{"compound": "amorphous multicomponent oxide with In, Ga and Zn cations in a mole ratio of 2:3:1", "system": "O atom (bonded to 2 In and 1 Ga; 2.67 Å from the defect) at an O vacancy (charge +2; the missing O was bonded to 4 In; nearest metals In at 2.2 Å, In at 2.4 Å, In at 2.6 Å, Ga at 2.7 Å and In at 2.8 Å)", "method": "r2SCAN meta-GGA", "remark": "such values missed their lab check; a learned potential made the glass", "quadrupole coupling C_Q of ¹⁷O [MHz]": 5.56, "field-gradient asymmetry η": 0.53}
{"compound": "amorphous indium zinc oxide with an atomic In:Zn ratio of 2:1", "system": "O atom (bonded to 3 In and 1 Zn; 3.20 Å from the defect) at an O vacancy with one H 4.4 Å away (charge -1; as H on metal; the missing O was bonded to 2 In and 2 Zn; the metals nearest to the vacant site are In at 1.8 Å, In at 2.0 Å, Zn at 2.2 Å, Zn at 3.2 Å and In at 3.5 Å)", "method": "HSE06 on r2SCAN geometries", "remark": "such values missed their lab check; a learned potential made the glass; the structure isn't a minimum in HSE06; it may ionize in a larger cell; metals trap two of the electrons, and in HSE06 such forms are almost never as stable as charge +1", "quadrupole coupling C_Q of ¹⁷O [MHz]": 3.21}
{"compound": "amorphous indium gallium oxide with an atomic In:Ga ratio of 2:1", "system": "O atom (bonded to 3 In and 1 Ga; 2.49 Å from the defect) at an O vacancy (charge +2; the missing O was bonded to 4 In; nearest metals In at 1.8 Å, In at 2.3 Å, In at 2.5 Å, In at 2.8 Å and Ga at 3.5 Å)", "method": "r2SCAN meta-GGA", "remark": "such values missed their lab check; a learned potential made the glass; includes a lasting rearrangement of the glass", "quadrupole coupling C_Q of ¹⁷O [MHz]": 3.13, "field-gradient asymmetry η": 0.84}
{"compound": "amorphous gallium zinc oxide with an atomic Ga:Zn ratio of 1:1", "system": "O atom (bonded to 2 Ga and 1 Zn at 1.86 to 1.93 Å), defect-free quenched configuration #7", "method": "r2SCAN meta-GGA", "remark": "such values missed their lab check; a learned potential made the glass", "quadrupole coupling C_Q of ¹⁷O [MHz]": 4.93, "field-gradient asymmetry η": 0.28}
{"compound": "amorphous gallium zinc oxide with an atomic Ga:Zn ratio of 1:2", "system": "O atom (neighbours Ga at 1.85 Å (which has 4 O), Ga at 1.92 Å (4 O), Ga at 2.00 Å (4 O); 2.51 Å from the defect) at interstitial H (charge -1; as H on metal; nearest metals Zn at 1.7 Å, Ga at 1.8 Å, Ga at 2.7 Å, Zn at 2.8 Å and Zn at 3.0 Å)", "method": "r2SCAN meta-GGA", "remark": "such values missed their lab check; a learned potential made the glass; usually not the lowest form at this charge; includes a lasting rearrangement of the glass", "quadrupole coupling C_Q of ¹⁷O [MHz]": 5.57, "field-gradient asymmetry η": 0.20}
{"compound": "amorphous multicomponent oxide with In, Ga and Zn cations in a mole ratio of 1:4:1", "system": "O atom (bonded to 2 Ga and 1 Zn; 2.85 Å from the defect) at an O vacancy holding one H (charge -1; as H on metal; the missing O was bonded to 1 In and 2 Ga; nearest metals In at 1.7 Å, Ga at 1.9 Å, Ga at 1.9 Å, Ga at 3.2 Å and Ga at 3.6 Å)", "method": "r2SCAN meta-GGA", "remark": "such values missed their lab check; a learned potential made the glass; metals trap two of the electrons, and in HSE06 such forms are almost never as stable as charge +1; the sign means little, as η is near 1", "quadrupole coupling C_Q of ¹⁷O [MHz]": 4.86, "field-gradient asymmetry η": 0.99}
{"compound": "amorphous multicomponent oxide with In, Ga and Zn cations in a mole ratio of 4:1:1", "system": "O atom (bonded to 2 In and 1 Ga; 3.36 Å from the defect) at an O vacancy holding one H (charge -1; as H on metal; the missing O was bonded to 4 In; nearest metals In at 1.8 Å, In at 2.1 Å, In at 2.5 Å, In at 2.5 Å and Ga at 3.4 Å)", "method": "HSE06 on r2SCAN geometries", "remark": "such values missed their lab check; a learned potential made the glass; it may ionize in a larger cell; metals trap two of the electrons, and in HSE06 such forms are almost never as stable as charge +1", "quadrupole coupling C_Q of ¹⁷O [MHz]": 4.82}
{"compound": "amorphous indium gallium oxide with an atomic In:Ga ratio of 1:5", "system": "O atom (bonded to 3 Ga; 2.94 Å from the defect) at interstitial H (charge -1; as H on metal; nearest metals Ga at 1.9 Å, In at 1.9 Å, Ga at 3.0 Å, Ga at 3.2 Å and Ga at 3.5 Å)", "method": "r2SCAN meta-GGA", "remark": "such values missed their lab check; a learned potential made the glass; usually not the lowest form at this charge", "quadrupole coupling C_Q of ¹⁷O [MHz]": 6.85, "field-gradient asymmetry η": 0.27}
{"compound": "low-density non-crystalline InGaZnO4 (mass density 5.53 g/cm³)", "system": "O atom (bonded to 2 In and 1 Ga; 2.93 Å from the defect) at an O vacancy with one H 2.7 Å away (charge -1; as H on metal; the missing O was bonded to 2 In and 1 Zn; the metals nearest to the vacant site are Zn at 1.7 Å, In at 1.7 Å, In at 2.3 Å, Zn at 3.2 Å and In at 3.3 Å)", "method": "LAK on r2SCAN geometries", "remark": "such values missed their lab check; a learned potential made the glass; metals trap two of the electrons, and in HSE06 such forms are almost never as stable as charge +1", "quadrupole coupling C_Q of ¹⁷O [MHz]": 3.93}
{"compound": "amorphous In-Zn oxide (In:Zn = 1:2)", "system": "O atom (bonded to 1 In and 3 Zn at 1.96 to 2.09 Å), defect-free, quenched sample 7", "method": "HSE06 on r2SCAN geometries", "remark": "such values missed their lab check; a learned potential made the glass", "quadrupole coupling C_Q of ¹⁷O [MHz]": -1.78}
{"compound": "amorphous indium gallium oxide with an atomic In:Ga ratio of 1:2", "system": "O atom (bonded to 2 In and 1 Ga at 1.87 to 2.15 Å), defect-free quenched configuration #8", "method": "HSE06 on r2SCAN geometries", "remark": "such values missed their lab check; a learned potential made the glass", "quadrupole coupling C_Q of ¹⁷O [MHz]": 5.14}
{"compound": "amorphous multicomponent oxide with In, Ga and Zn cations in a mole ratio of 3:2:1", "system": "O atom (bonded to 2 In and 2 Ga; 2.34 Å from the defect) at an O vacancy holding one H (charge -1; as H on metal; the missing O was bonded to 1 In, 2 Ga and 1 Zn; nearest metals Ga at 1.8 Å, In at 1.9 Å, Ga at 2.3 Å, Zn at 2.3 Å and Ga at 3.5 Å)", "method": "HSE06 on r2SCAN geometries", "remark": "such values missed their lab check; a learned potential made the glass; metals trap two of the electrons, and in HSE06 such forms are almost never as stable as charge +1", "quadrupole coupling C_Q of ¹⁷O [MHz]": -3.26}
{"compound": "amorphous Ga2O3 (a-Ga2O3)", "system": "O atom (neighbours Ga at 1.86 Å (which has 4 O), Ga at 1.87 Å (4 O), Ga at 1.92 Å (4 O); 2.07 Å from the defect) at an O vacancy (charge +2; the missing O was bonded to 3 Ga; nearest metals Ga at 2.1 Å, Ga at 2.2 Å, Ga at 3.0 Å, Ga at 3.1 Å and Ga at 3.3 Å)", "method": "LAK on r2SCAN geometries", "remark": "such values missed their lab check; a learned potential made the glass", "quadrupole coupling C_Q of ¹⁷O [MHz]": 6.78, "field-gradient asymmetry η": 0.27}
{"compound": "amorphous In-Ga-Zn oxide (In:Ga:Zn = 2:1:3)", "system": "O atom (bonded to 2 In, 1 Ga and 1 Zn; 3.24 Å from the defect) at interstitial H (charge -1; as a hydroxyl; nearest metals Zn at 2.4 Å, Ga at 2.5 Å, Ga at 2.5 Å, Ga at 2.6 Å and Zn at 3.3 Å)", "method": "HSE06 on r2SCAN geometries", "remark": "such values missed their lab check; a learned potential made the glass; metals trap two of the electrons, and in HSE06 such forms are almost never as stable as charge +1; includes a lasting rearrangement of the glass", "quadrupole coupling C_Q of ¹⁷O [MHz]": -4.44}
{"compound": "amorphous gallium zinc oxide with an atomic Ga:Zn ratio of 2:1", "system": "O atom (bonded to 2 Ga and 1 Zn; 3.01 Å from the defect) at an O vacancy (charge +2; the missing O was bonded to 2 Ga and 1 Zn; nearest metals Zn at 1.9 Å, Ga at 2.5 Å, Ga at 2.8 Å, Ga at 2.8 Å and Ga at 3.2 Å)", "method": "r2SCAN meta-GGA", "remark": "such values missed their lab check; a learned potential made the glass", "quadrupole coupling C_Q of ¹⁷O [MHz]": 5.72, "field-gradient asymmetry η": 0.47}
{"compound": "amorphous multicomponent oxide with In, Ga and Zn cations in a mole ratio of 1:1:2", "system": "O atom (bonded to 1 In, 1 Ga and 2 Zn; 2.98 Å from the defect) at an O vacancy holding one H (charge -1; as H on metal; the missing O was bonded to 2 In and 2 Zn; nearest metals Zn at 1.9 Å, In at 2.1 Å, Zn at 2.7 Å, In at 3.0 Å and Ga at 3.2 Å)", "method": "HSE06 on r2SCAN geometries", "remark": "such values missed their lab check; a learned potential made the glass; metals trap two of the electrons, and in HSE06 such forms are almost never as stable as charge +1", "quadrupole coupling C_Q of ¹⁷O [MHz]": -2.28}
{"compound": "amorphous gallium zinc oxide with an atomic Ga:Zn ratio of 5:1", "system": "O atom (bonded to 2 Ga and 2 Zn at 1.88 to 2.08 Å), defect-free quenched configuration #8", "method": "HSE06 on r2SCAN geometries", "remark": "such values missed their lab check; a learned potential made the glass", "quadrupole coupling C_Q of ¹⁷O [MHz]": -3.22}
{"compound": "amorphous multicomponent oxide with In, Ga and Zn cations in a mole ratio of 5:1:6", "system": "O atom (bonded to 1 In and 3 Zn; 2.73 Å from the defect) at interstitial H (charge -1; as H on metal; nearest metals Zn at 1.7 Å, In at 1.9 Å, Zn at 2.2 Å, Zn at 3.3 Å and Zn at 3.3 Å)", "method": "r2SCAN meta-GGA", "remark": "such values missed their lab check; a learned potential made the glass; usually not the lowest form at this charge", "quadrupole coupling C_Q of ¹⁷O [MHz]": -2.15, "field-gradient asymmetry η": 0.66}
{"compound": "amorphous indium zinc oxide with an atomic In:Zn ratio of 5:1", "system": "O atom (of a hydroxyl; neighbours Zn at 2.02 Å (which has 4 O), In at 2.18 Å (6 O), In at 2.37 Å (6 O); H at 0.992 Å; 0.99 Å from the defect) at interstitial H (charge +1; as a hydroxyl; nearest metals Zn at 2.4 Å, In at 2.6 Å, In at 2.7 Å, In at 3.0 Å and In at 3.1 Å)", "method": "r2SCAN meta-GGA", "remark": "such values missed their lab check; a learned potential made the glass", "quadrupole coupling C_Q of ¹⁷O [MHz]": -4.64, "field-gradient asymmetry η": 0.57}
{"compound": "amorphous indium gallium oxide with an atomic In:Ga ratio of 1:1", "system": "O atom (bonded to 1 In and 2 Ga; 1.90 Å from the defect) at interstitial H (charge +1; as a hydroxyl; nearest metals Ga at 2.4 Å, Ga at 2.5 Å, Ga at 2.5 Å, Ga at 2.6 Å and In at 3.2 Å)", "method": "LAK on r2SCAN geometries", "remark": "such values missed their lab check; a learned potential made the glass", "quadrupole coupling C_Q of ¹⁷O [MHz]": 4.11}
{"compound": "amorphous In-Ga oxide (In:Ga = 3:1)", "system": "O atom (bonded to 4 In at 2.19 to 2.36 Å), defect-free, quenched sample 6", "method": "r2SCAN meta-GGA", "remark": "such values missed their lab check; a learned potential made the glass", "quadrupole coupling C_Q of ¹⁷O [MHz]": -2.72, "field-gradient asymmetry η": 0.22}
{"compound": "amorphous multicomponent oxide with In, Ga and Zn cations in a mole ratio of 2:1:2", "system": "O atom (bonded to 2 In, 1 Ga and 1 Zn; 2.71 Å from the defect) at an O vacancy holding one H (charge -1; as H on metal; the missing O was bonded to 1 Ga and 3 Zn; nearest metals Zn at 1.7 Å, Ga at 2.1 Å, Zn at 2.5 Å, Zn at 2.8 Å and In at 2.8 Å)", "method": "HSE06 on r2SCAN geometries", "remark": "such values missed their lab check; a learned potential made the glass; it may ionize in a larger cell; metals trap two of the electrons, and in HSE06 such forms are almost never as stable as charge +1", "quadrupole coupling C_Q of ¹⁷O [MHz]": -2.42}
{"compound": "amorphous indium zinc oxide with an atomic In:Zn ratio of 1:5", "system": "O atom (bonded to 1 In and 3 Zn; 3.21 Å from the defect) at an O vacancy (charge 0; the missing O was bonded to 4 Zn; nearest metals Zn at 1.6 Å, Zn at 1.7 Å, Zn at 1.8 Å, Zn at 2.5 Å and In at 3.0 Å)", "method": "HSE06 on r2SCAN geometries", "remark": "such values missed their lab check; a learned potential made the glass; it may ionize in a larger cell", "quadrupole coupling C_Q of ¹⁷O [MHz]": 2.24}
{"compound": "amorphous multicomponent oxide with In, Ga and Zn cations in a mole ratio of 1:3:2", "system": "O atom (bonded to 1 Ga and 2 Zn at 1.82 to 1.99 Å) (the higher in coupling of 2 such), defect-free quenched configuration #6", "method": "HSE06 on r2SCAN geometries", "remark": "such values missed their lab check; a learned potential made the glass", "quadrupole coupling C_Q of ¹⁷O [MHz]": 4.53}